{"compound": "ZnCuH3", "space_group": "Pm-3m, No. 221", "method": "r2SCAN", "remark": "doubtful: the cell is unstable against strain in DFT", "elastic tensor component C11 [GPa]": 52.05, "elastic tensor component C12 [GPa]": 89.30, "elastic tensor component C44 [GPa]": -37.63}
{"compound": "AuInO", "space_group": "P4/mmm, No. 123", "method": "PBEsol", "remark": "doubtful: the cell is unstable against strain in DFT", "elastic tensor component C11 [GPa]": 95.28, "elastic tensor component C12 [GPa]": 116.3, "elastic tensor component C13 [GPa]": 89.85, "elastic tensor component C33 [GPa]": 107.7, "elastic tensor component C44 [GPa]": -5.60}
{"compound": "TiNaAs", "space_group": "P4/nmm, No. 129", "system": "constrained to the NaMnAs lattice", "method": "PET-OMat-S (machine-learned potential)", "elastic tensor component C11 [GPa]": 78.91, "elastic tensor component C12 [GPa]": 94.80, "elastic tensor component C13 [GPa]": 55.09, "elastic tensor component C33 [GPa]": 117.9, "elastic tensor component C44 [GPa]": 21.49}
{"compound": "SrSiN2", "space_group": "P4/nmm", "method": "optB88-vdW", "elastic tensor component C11 [GPa]": 199.4, "elastic tensor component C12 [GPa]": 199.8, "elastic tensor component C13 [GPa]": 59.55, "elastic tensor component C33 [GPa]": 221.6, "elastic tensor component C44 [GPa]": 64.21}
{"compound": "Cu3NaO2", "space_group": "R-3m, No. 166", "method": "SevenNet-l3i5 (machine-learned potential)", "elastic tensor component C11 [GPa]": 56.57, "elastic tensor component C12 [GPa]": 60.51, "elastic tensor component C13 [GPa]": 45.59, "elastic tensor component C33 [GPa]": 67.40, "elastic tensor component C44 [GPa]": 4.78}
{"compound": "AgCs5Te3", "space_group": "P-62m, No. 189", "method": "PET-OMat-S (machine-learned potential)", "elastic tensor component C11 [GPa]": 14.81, "elastic tensor component C12 [GPa]": 12.28, "elastic tensor component C13 [GPa]": -0.01, "elastic tensor component C33 [GPa]": 12.87, "elastic tensor component C44 [GPa]": -0.19}
{"compound": "BiBPAs", "space_group": "R3m, No. 160", "method": "PET-OMAD-S (machine-learned potential)", "elastic tensor component C11 [GPa]": 116.5, "elastic tensor component C12 [GPa]": 24.33, "elastic tensor component C13 [GPa]": 9.43, "elastic tensor component C33 [GPa]": 75.06, "elastic tensor component C44 [GPa]": -7.95}
{"compound": "MoTi2CN2", "space_group": "P-3m1, No. 164", "method": "MACE-MPA-0 (machine-learned potential)", "elastic tensor component C11 [GPa]": 419.8, "elastic tensor component C12 [GPa]": 202.6, "elastic tensor component C13 [GPa]": 183.5, "elastic tensor component C33 [GPa]": 434.9, "elastic tensor component C44 [GPa]": -159.4}
{"compound": "GaScN2", "space_group": "R-3m, No. 166", "system": "constrained to the InGaN2 lattice", "method": "PBE", "elastic tensor component C11 [GPa]": 324.0, "elastic tensor component C12 [GPa]": 96.46, "elastic tensor component C13 [GPa]": 34.10, "elastic tensor component C33 [GPa]": 347.4, "elastic tensor component C44 [GPa]": 34.50}
{"compound": "SnO2", "space_group": "P42/nmc, No. 137", "method": "r2SCAN", "remark": "doubtful: the cell is unstable against strain in DFT", "elastic tensor component C11 [GPa]": 286.3, "elastic tensor component C12 [GPa]": 271.2, "elastic tensor component C13 [GPa]": 72.01, "elastic tensor component C33 [GPa]": 199.9, "elastic tensor component C44 [GPa]": -28.01}
{"compound": "Sn2SbIn", "space_group": "Fm-3m, No. 225", "method": "PET-OMAD-S (machine-learned potential)", "elastic tensor component C11 [GPa]": 43.08, "elastic tensor component C12 [GPa]": 56.35, "elastic tensor component C44 [GPa]": 16.21}
{"compound": "Ti2BiNaO6", "space_group": "P4mm, No. 99", "method": "MACE-MPA-0 (machine-learned potential)", "elastic tensor component C11 [GPa]": 185.7, "elastic tensor component C12 [GPa]": 21.63, "elastic tensor component C13 [GPa]": 34.87, "elastic tensor component C33 [GPa]": 34.17, "elastic tensor component C44 [GPa]": -1.23}
{"compound": "bcc Ni", "method": "RPBE", "remark": "doubtful: the cell is unstable against strain in DFT", "elastic tensor component C11 [GPa]": 127.8, "elastic tensor component C12 [GPa]": 201.7, "elastic tensor component C44 [GPa]": 146.9}
{"compound": "HfSnO4", "space_group": "P-4m2", "system": "on the lattice of HfTiO4", "method": "PBE", "elastic tensor component C11 [GPa]": 402.9, "elastic tensor component C12 [GPa]": 300.2, "elastic tensor component C13 [GPa]": 124.5, "elastic tensor component C33 [GPa]": 345.3, "elastic tensor component C44 [GPa]": -72.08}
{"compound": "Ca2Cl3Br", "space_group": "P-6m2, No. 187", "method": "PET-OMAD-S+D3(BJ) (machine-learned potential)", "elastic tensor component C11 [GPa]": 34.43, "elastic tensor component C12 [GPa]": 34.05, "elastic tensor component C13 [GPa]": 1.40, "elastic tensor component C33 [GPa]": 124.1, "elastic tensor component C44 [GPa]": 3.95}
{"compound": "InTlLi2", "space_group": "F-43m, No. 216", "method": "PET-OMat-S (machine-learned potential)", "elastic tensor component C11 [GPa]": 11.22, "elastic tensor component C12 [GPa]": 21.69, "elastic tensor component C44 [GPa]": 10.13}
{"compound": "face-centered cubic Nb", "method": "PBE", "remark": "doubtful: the cell is unstable against strain in DFT", "elastic tensor component C11 [GPa]": -18.61, "elastic tensor component C12 [GPa]": 255.0, "elastic tensor component C44 [GPa]": -60.57}
{"compound": "CuRu", "space_group": "Pm-3m, No. 221", "method": "LDA", "remark": "doubtful", "elastic tensor component C11 [GPa]": 290.4, "ν_VRH": 0.364}
{"compound": "Ta2GeSn", "space_group": "P3m1, No. 156", "method": "PBEsol", "remark": "doubtful: the cell is unstable against strain in DFT", "elastic tensor component C11 [GPa]": 80.47, "elastic tensor component C12 [GPa]": 105.2, "elastic tensor component C13 [GPa]": 86.92, "elastic tensor component C33 [GPa]": 292.6, "elastic tensor component C44 [GPa]": 19.41}
{"compound": "AlMn", "space_group": "Pm-3m, No. 221", "method": "PBEsol", "remark": "doubtful: the cell is unstable against strain in DFT", "elastic tensor component C11 [GPa]": 151.2, "elastic tensor component C12 [GPa]": 174.7, "elastic tensor component C44 [GPa]": 109.7}
{"compound": "Al5CuTa2", "space_group": "P4/mmm, No. 123", "method": "EAM (force field)", "elastic tensor component C11 [GPa]": 151.6, "elastic tensor component C12 [GPa]": 166.6, "elastic tensor component C13 [GPa]": 96.07, "elastic tensor component C33 [GPa]": 123.8, "elastic tensor component C44 [GPa]": 37.94}
{"compound": "TlNaCl2", "space_group": "P4/mmm", "method": "PET-OMat-S (machine-learned potential)", "remark": "doubtful: the cell is unstable against strain in DFT", "elastic tensor component C11 [GPa]": 51.03, "elastic tensor component C12 [GPa]": 5.62, "elastic tensor component C13 [GPa]": 10.89, "elastic tensor component C33 [GPa]": 59.38, "elastic tensor component C44 [GPa]": -22.11}
{"compound": "NbMo", "space_group": "R-3m", "method": "MACE-MPA-0 (machine-learned potential)", "elastic tensor component C11 [GPa]": 285.8, "elastic tensor component C12 [GPa]": 167.9, "elastic tensor component C13 [GPa]": 141.7, "elastic tensor component C33 [GPa]": 344.4, "elastic tensor component C44 [GPa]": 8.56}
{"compound": "HgClI", "space_group": "P-4m2, No. 115", "method": "PET-OMat-S+D3(BJ) (machine-learned potential)", "elastic tensor component C11 [GPa]": 34.16, "elastic tensor component C12 [GPa]": 9.52, "elastic tensor component C13 [GPa]": 13.86, "elastic tensor component C33 [GPa]": 14.58, "elastic tensor component C44 [GPa]": -2.92}
{"compound": "Ni2RhFe", "space_group": "F-43m, No. 216", "method": "MACE-MPA-0 (machine-learned potential)", "elastic tensor component C11 [GPa]": 170.0, "elastic tensor component C12 [GPa]": 215.0, "elastic tensor component C44 [GPa]": 125.2}
{"compound": "CaRb2H2Cl2", "space_group": "P4/mmm, No. 123", "method": "PBE+D3(BJ)", "remark": "doubtful: the cell is unstable against strain in DFT", "elastic tensor component C11 [GPa]": 41.41, "elastic tensor component C12 [GPa]": 17.39, "elastic tensor component C13 [GPa]": -0.47, "elastic tensor component C33 [GPa]": 11.76, "elastic tensor component C44 [GPa]": -5.96}
{"compound": "Zr3Ba", "space_group": "Fm-3m, No. 225", "method": "MACE-MPA-0 (machine-learned potential)", "elastic tensor component C11 [GPa]": 43.66, "elastic tensor component C12 [GPa]": 53.68, "elastic tensor component C44 [GPa]": 2.66}
{"compound": "WGa3In3O12", "space_group": "R3, No. 146", "method": "PET-OMat-S (machine-learned potential)", "elastic tensor component C11 [GPa]": 165.1, "elastic tensor component C12 [GPa]": 89.11, "elastic tensor component C13 [GPa]": 118.1, "elastic tensor component C33 [GPa]": 265.4, "elastic tensor component C44 [GPa]": 46.39}
{"compound": "HgAuPd2", "space_group": "Fm-3m, No. 225", "method": "r2SCAN", "remark": "doubtful: the cell is unstable against strain in DFT", "elastic tensor component C11 [GPa]": 130.8, "elastic tensor component C12 [GPa]": 154.0, "elastic tensor component C44 [GPa]": 74.86}
{"compound": "Sc2S2Se", "space_group": "I-4m2, No. 119", "method": "SevenNet-0 (machine-learned potential)", "remark": "doubtful: the cell is unstable against strain in DFT", "elastic tensor component C11 [GPa]": 88.27, "elastic tensor component C12 [GPa]": 41.49, "elastic tensor component C13 [GPa]": 48.87, "elastic tensor component C33 [GPa]": 124.9, "elastic tensor component C44 [GPa]": -11.04}
{"compound": "SnNiCuAg", "space_group": "R3m, No. 160", "method": "MACE-MPA-0 (machine-learned potential)", "elastic tensor component C11 [GPa]": 165.3, "elastic tensor component C12 [GPa]": 99.76, "elastic tensor component C13 [GPa]": 72.37, "elastic tensor component C33 [GPa]": 113.8, "elastic tensor component C44 [GPa]": -3.92}
{"compound": "Ti4GeC3", "space_group": "P-43m, No. 215", "method": "MACE-MPA-0 (machine-learned potential)", "elastic tensor component C11 [GPa]": 157.7, "elastic tensor component C12 [GPa]": 102.4, "elastic tensor component C44 [GPa]": -69.97}